Simulation summary

ordered TaAs<sub>0.5</sub>P<sub>0.5</sub> (Pmm2, orthorhombic), 4:4 superlattice
functional: r²SCAN
mass density: 11.71 g cm⁻³
mean nearest-neighbour distance: 2.562 Å
a: 3.379 Å
cell length b: 3.379 Å
lattice constant c: 23.23 Å
average nearest-neighbor distance around P (CN = 6): 2.551 Å